At the r²SCAN + spin-orbit coupling level, YSb3S6 (space group P21/m) (remark: The undoped crystal's own electrons and holes change the coefficient by 10 μV/K or more up to 10¹⁸ per cm³ at 900 K, and the second set's often at heavier doping and lower temperature too. Those values hang on the gap, and on giving electrons and holes the same relaxation time. r2SCAN usually makes a gap too narrow. HSE06 gives these bands a gap of 1.49 eV) shows an electrical conductivity per relaxation time σ/τ of the undoped material in its most conductive direction at 600 K of 0.00033 ×10¹⁸ per Ω m s, an electrical conductivity per relaxation time σ/τ of the undoped material in its most conductive direction at 900 K of 0.017 ×10¹⁸ per Ω m s, an electrical conductivity divided by relaxation time (undoped, second-best conducting axis, 600 K) of 0.00019 ×10¹⁸ per Ω m s, an electrical conductivity divided by relaxation time (undoped, second-best conducting axis, 900 K) of 0.0089 ×10¹⁸ per Ω m s, a smallest eigenvalue of the σ/τ tensor at zero doping and 600 K of 8.2e-05 ×10¹⁸ per Ω m s and a smallest eigenvalue of the σ/τ tensor at zero doping and 900 K of 0.0037 ×10¹⁸ per Ω m s.